DFT results

hybrid DFT (HSE06) run on baddeleyite-type hafnia, Ir_Hf, charge 0, spin 1/2, about C1 symmetry, nucleus: O with 3 Hf at 2.08 to 2.13 Å, 2.67 Å from the atom with the most spin finished: principal ¹⁷O hyperfine value (smallest in size) = -16.0 MHz, principal ¹⁷O hyperfine value (middle in size) = -16.0 MHz, principal ¹⁷O hyperfine value (largest in size) = -46.9 MHz, core-polarization part of the isotropic ¹⁷O hyperfine coupling = 8.26 MHz
transition-state theory on RPBE with r2SCAN+rVV10's prefactor run on isolated Mo adatom on Al(111) under 1.5% biaxial compressive strain (remark: not checked against measurements; functionals disagree on its spin) finished: rate per path of hopping in the easiest direction (25 °C) = 7.2e+09 s⁻¹, rate per path of hopping in the easiest direction (100 °C) = 2.5e+10 s⁻¹, rate per path of hopping in the easiest direction (250 °C) = 1e+11 s⁻¹